Simulation summary

Compound	Case	Theory	Remark	Result
inward P diffusion step at the TiSi(210) surface terminated by Si and Ti	axes b < c < a, 1.0 P atoms/nm², from its most stable site on the surface to that up to 2.15 Å deep	r2SCAN+rVV10 + harmonic transition-state theory on rescaled rev-vdW-DF2 geometries and vibrations	not checked against measurements; a lower route may have been missed; the saddle leads to a state with a displaced host atom	rate constant at 200 °C expressed as log₁₀(k/s⁻¹) -20.7; rate constant at 300 °C expressed as log₁₀(k/s⁻¹) -14.9; rate constant at 400 °C expressed as log₁₀(k/s⁻¹) -10.8
F outdiffusion at Mo(321) (stepped surface)	least strongly bound atom of the F adlayer (10.8 nm⁻², 6 per cell), from its lowest-energy site within 2.15 Å below the surface to its lowest-energy adsorption site, other adatoms remaining on the surface	BEEF-vdW + harmonic transition-state theory on rescaled rev-vdW-DF2 geometries and vibrations	not checked against measurements; a lower route may have been missed	rate constant at 200 °C expressed as log₁₀(k/s⁻¹) 9.8; rate constant at 300 °C expressed as log₁₀(k/s⁻¹) 10.3; rate constant at 400 °C expressed as log₁₀(k/s⁻¹) 10.7
outward H diffusion step at the RuAl(110) surface terminated by Al and Ru	Γ_H = 10.5 nm⁻² (8 atoms per cell), only the most weakly bound adatom moves, most stable site 2.15–4.3 Å deep → most stable site 0–2.15 Å deep, over-the-barrier only (no tunneling)	rev-vdW-DF2 + harmonic transition-state theory	not checked against measurements	rate constant at 200 °C expressed as log₁₀(k/s⁻¹) 11.5; rate constant at 300 °C expressed as log₁₀(k/s⁻¹) 11.8; rate constant at 400 °C expressed as log₁₀(k/s⁻¹) 12.0
amorphous WO3	reaction W-O + HCl → W-Cl + H-O of one molecule with one W-O bond, at one 1.69 Å bond picked as typical, with the attacked W bonded to 5 O, and the leaving O to 1 W	transition-state theory on r2SCAN+rVV10	not checked against measurements; a learned potential made the glass; its cells are open ones, with large voids; the search is unsure in glasses with a metal; the attacked bond doesn't fully break; no tunnelling or back reaction	intrinsic rate constant at 400 °C with the molecule in place at the bond (log10 of the value in s⁻¹) 9.0; log₁₀ k_eff (effective rate per bond in s⁻¹, equilibrium with 1 bar gas, 400 °C) 1.4; intrinsic rate constant at 900 °C with the molecule in place at the bond (log10 of the value in s⁻¹) 10.4; log₁₀ k_eff (effective rate per bond in s⁻¹, equilibrium with 1 bar gas, 900 °C) 3.2
outward diffusion of C at the ferromagnetic Co(0001) surface	2.1 C/nm², subsurface (≤ 2.15 Å deep) → surface, most stable site of each	r2SCAN+rVV10 + harmonic transition-state theory on rescaled rev-vdW-DF2 geometries and vibrations	the same calculation in rev-vdW-DF2 missed its lab check	rate constant at 200 °C expressed as log₁₀(k/s⁻¹) -0.3; rate constant at 300 °C expressed as log₁₀(k/s⁻¹) 2.1; rate constant at 400 °C expressed as log₁₀(k/s⁻¹) 3.7
inward diffusion of S at the W(100) surface	1.2 S atoms/nm², from its most stable site on the surface to that 2.15 to 4.3 Å deep	BEEF-vdW + harmonic transition-state theory on rescaled rev-vdW-DF2 geometries and vibrations	not checked against measurements; the saddle leads to a state with a displaced host atom	rate constant at 200 °C expressed as log₁₀(k/s⁻¹) -57.8; rate constant at 300 °C expressed as log₁₀(k/s⁻¹) -45.6; rate constant at 400 °C expressed as log₁₀(k/s⁻¹) -37.0
migration of atomic fluorine out toward the Al-terminated (001) face of θ-phase CuAl2	least strongly bound atom of the F adlayer (5.5 nm⁻², 4 per cell), from its lowest-energy site within 2.15 Å below the surface to its lowest-energy adsorption site, other adatoms remaining on the surface	r2SCAN+rVV10 + harmonic transition-state theory on rescaled rev-vdW-DF2 geometries and vibrations	not checked against measurements; the saddle leads to a state with another adatom moved	rate constant at 200 °C expressed as log₁₀(k/s⁻¹) 5.5; rate constant at 300 °C expressed as log₁₀(k/s⁻¹) 6.8; rate constant at 400 °C expressed as log₁₀(k/s⁻¹) 7.8
amorphous phase of GeS2	reaction Ge-S + NH3 → Ge-NH2 + H-S of one molecule with one Ge-S bond, at one Ge–S–Ge linkage of 89°, 2.42 Å breaking bond selected for a low-energy final state, target Ge bonded to 2 S, leaving S to 2 Ge	transition-state theory on r2SCAN+rVV10	not checked against measurements; a learned potential made the glass; may be several orders of magnitude too high; the highest of 2 saddles; no tunnelling or back reaction	intrinsic rate constant at 25 °C with the molecule in place at the bond (log10 of the value in s⁻¹) 0.3
penetration of atomic oxygen into the silicon-terminated (10-12) surface of TaSi2	most weakly bound atom of a 9.8 atoms/nm² O adlayer (10 per cell), the rest remaining adsorbed, from its most stable subsurface site within 2.15 Å of the surface to its most stable site at a depth of 2.15–4.3 Å	BEEF-vdW + harmonic transition-state theory on rescaled rev-vdW-DF2 geometries and vibrations	not checked against measurements; the saddle leads to a state with a displaced host atom	rate constant at 200 °C expressed as log₁₀(k/s⁻¹) -29.3; rate constant at 300 °C expressed as log₁₀(k/s⁻¹) -22.0; rate constant at 400 °C expressed as log₁₀(k/s⁻¹) -16.8
inward F diffusion step at the CoAl(110) surface terminated by Al and Co	most weakly bound F adatom at a coverage of 4.4 atoms/nm² (3 per cell), the rest remaining adsorbed, from its most stable surface site to its most stable subsurface site within 2.15 Å of the surface	BEEF-vdW + harmonic transition-state theory on rescaled rev-vdW-DF2 geometries and vibrations	not checked against measurements	rate constant at 200 °C expressed as log₁₀(k/s⁻¹) -35.6; rate constant at 300 °C expressed as log₁₀(k/s⁻¹) -27.2; rate constant at 400 °C expressed as log₁₀(k/s⁻¹) -21.3
out-diffusion of nitrogen at the (110) face of copper	1.8 N/nm², subsurface (≤ 2.15 Å deep) → surface, most stable site of each	BEEF-vdW + harmonic transition-state theory on rescaled rev-vdW-DF2 geometries and vibrations	the same calculation in rev-vdW-DF2 missed its lab check; a host atom moved far off its site	rate constant at 200 °C expressed as log₁₀(k/s⁻¹) 12.4; rate constant at 300 °C expressed as log₁₀(k/s⁻¹) 12.5; rate constant at 400 °C expressed as log₁₀(k/s⁻¹) 12.6
outward diffusion of H at the Si-terminated hexagonal MoSi2(10-11) surface	1.4 H atoms/nm², from its most stable site up to 2.15 Å deep to that on the surface, no tunneling	RPBE + harmonic transition-state theory on rescaled rev-vdW-DF2 geometries and vibrations	not checked against measurements; almost no barrier, so only a formal rate	rate constant at 200 °C expressed as log₁₀(k/s⁻¹) 13.0; rate constant at 300 °C expressed as log₁₀(k/s⁻¹) 13.1; rate constant at 400 °C expressed as log₁₀(k/s⁻¹) 13.1
amorphous InGaZnO4	reaction Zn-O + NH3 → Zn-NH2 + H-O of one molecule with one Zn-O bond, at one 1.97 Å bond picked as typical, with the attacked Zn bonded to 5 O, and the leaving O to 1 Zn and 3 In at angles of 92°, 115° and 139° to the bond	transition-state theory on r2SCAN+rVV10	not checked against measurements; a learned potential made the glass; other bonds change too; the search is unsure in glasses with a metal; includes the molecule's move from another atom, where it may react more easily; the attacked bond doesn't fully break; no tunnelling or back reaction	intrinsic rate constant at 400 °C with the molecule in place at the bond (log10 of the value in s⁻¹) -0.6; intrinsic rate constant at 900 °C with the molecule in place at the bond (log10 of the value in s⁻¹) 5.3
out-diffusion of nitrogen at the (10-10) face of ruthenium	least strongly bound atom of the N adlayer (4.3 nm⁻², 3 per cell), from its lowest-energy site within 2.15 Å below the surface to its lowest-energy adsorption site, other adatoms remaining on the surface	r2SCAN+rVV10 + harmonic transition-state theory on rescaled rev-vdW-DF2 geometries and vibrations	not checked against measurements	rate constant at 200 °C expressed as log₁₀(k/s⁻¹) 12.3; rate constant at 300 °C expressed as log₁₀(k/s⁻¹) 12.4; rate constant at 400 °C expressed as log₁₀(k/s⁻¹) 12.5
amorphous phase of TeO2	reaction Te-O + NH3 → Te-NH2 + H-O of one molecule with one Te-O bond, single typical site: bond length 2.03 Å, Te under attack with 4 O neighbors, departing O with 2 Te neighbors and a bond angle of 123°	transition-state theory on r2SCAN+rVV10	not checked against measurements; a learned potential made the glass; other bonds change too; may be several orders of magnitude too high; includes the molecule's move from another atom, where it may react more easily; the attacked bond doesn't fully break; no tunnelling or back reaction	intrinsic rate constant at 25 °C with the molecule in place at the bond (log10 of the value in s⁻¹) -26.0
penetration of atomic chlorine into the silicon-terminated (011) surface of IrSi	b < a < c setting, 1.3 Cl/nm², from the most stable surface site to the most stable site within 2.15 Å of the surface	r2SCAN+rVV10 + harmonic transition-state theory on rescaled rev-vdW-DF2 geometries and vibrations	not checked against measurements; a whole plane shifted sideways, so it may depend on the slab's size; the saddle leads to a state with a displaced host atom	rate constant at 200 °C expressed as log₁₀(k/s⁻¹) -67.3; rate constant at 300 °C expressed as log₁₀(k/s⁻¹) -53.5; rate constant at 400 °C expressed as log₁₀(k/s⁻¹) -43.8
H-containing amorphous SiOCN (11 at.% H, simulated as Si40O40N18C10H14)	reaction Si-O + HBr → Si-Br + H-O of one molecule with one Si-O bond, one site chosen for a low-lying TS, d(Si–O) = 1.63 Å, ∠Si–O–Si = 156°, 4 O on the attacked Si, 2 Si on the leaving O	transition-state theory on r2SCAN+rVV10	not checked against measurements; the glass is a bond-switching model; may be several orders of magnitude too high; no tunnelling or back reaction	intrinsic rate constant at 25 °C with the molecule in place at the bond (log10 of the value in s⁻¹) -7.1; log₁₀ k_eff (effective rate per bond in s⁻¹, equilibrium with 1 bar gas, 25 °C) -7.1
penetration of atomic hydrogen into the scandium-terminated (010) surface of ScSi	axes c < a < b, the most weakly bound atom of an adsorbed layer of 10.3 H atoms/nm² (6 per cell), with the others left on the surface, from its most stable site on the surface to that up to 2.15 Å deep, no tunneling	rev-vdW-DF2 + harmonic transition-state theory	not checked against measurements	rate constant at 200 °C expressed as log₁₀(k/s⁻¹) 2.4; rate constant at 300 °C expressed as log₁₀(k/s⁻¹) 4.2; rate constant at 400 °C expressed as log₁₀(k/s⁻¹) 5.6
outward diffusion of S at the Al-terminated γ-TiAl(110) surface	indices of the four-atom cell, 1.5 S atoms/nm², from its most stable site up to 2.15 Å deep to that on the surface	RPBE + harmonic transition-state theory on rescaled rev-vdW-DF2 geometries and vibrations	not checked against measurements; metastable, as a structure with a displaced host atom lies lower; the saddle leads to a state with a displaced host atom	rate constant at 200 °C expressed as log₁₀(k/s⁻¹) 5.4; rate constant at 300 °C expressed as log₁₀(k/s⁻¹) 6.8; rate constant at 400 °C expressed as log₁₀(k/s⁻¹) 7.7
amorphous phase of Si2N2O	reaction Si-N + CH3OH → Si-OCH3 + H-N of one molecule with one Si-N bond, one 1.72 Å bond picked for low TS energy and forming Si–N–Si angles of 87° and 122°, with 1 O and 3 N on the attacked Si and 3 Si on the leaving N	transition-state theory on r2SCAN+rVV10	not checked against measurements; a learned potential made the glass; may be several orders of magnitude too high; the attacked bond doesn't fully break; no tunnelling or back reaction	intrinsic rate constant at 25 °C with the molecule in place at the bond (log10 of the value in s⁻¹) -2.7; log₁₀ k_eff (effective rate per bond in s⁻¹, equilibrium with 1 bar gas, 25 °C) -12.1
amorphous phase of HfSiO4	reaction Si-O + NH3 → Si-NH2 + H-O of one molecule with one Si-O bond, local environment of one typical 1.59 Å bond: 4 O around the attacked Si, 1 Si and 1 Hf around the departing O, with a 157° bond angle at the latter	transition-state theory on r2SCAN+rVV10	not checked against measurements; a learned potential made the glass; other bonds change too; may be several orders of magnitude too high; the search is unsure in glasses with a metal; includes the molecule's move from another atom, where it may react more easily; the attacked bond doesn't fully break; a higher saddle may lie on the way; no tunnelling or back reaction	intrinsic rate constant at 25 °C with the molecule in place at the bond (log10 of the value in s⁻¹) -40.6
inward F diffusion step at the CoSi2(110) surface terminated by Co and Si	most weakly bound atom of a 4.9 atoms/nm² F adlayer (4 per cell), the rest remaining adsorbed, from its most stable subsurface site within 2.15 Å of the surface to its most stable site at a depth of 2.15–4.3 Å	rev-vdW-DF2 + harmonic transition-state theory	not checked against measurements; metastable, as a structure with a displaced host atom lies over 1 eV lower	rate constant at 200 °C expressed as log₁₀(k/s⁻¹) 8.4; rate constant at 300 °C expressed as log₁₀(k/s⁻¹) 9.2; rate constant at 400 °C expressed as log₁₀(k/s⁻¹) 9.8
inward O diffusion step at the RhAl(110) surface terminated by Al and Rh	1.3 O atoms/nm², from the lowest-energy site within 2.15 Å below the surface to the lowest-energy site at a depth of 2.15–4.3 Å	r2SCAN+rVV10 + harmonic transition-state theory on rescaled rev-vdW-DF2 geometries and vibrations	not checked against measurements	rate constant at 200 °C expressed as log₁₀(k/s⁻¹) 8.4; rate constant at 300 °C expressed as log₁₀(k/s⁻¹) 9.1; rate constant at 400 °C expressed as log₁₀(k/s⁻¹) 9.6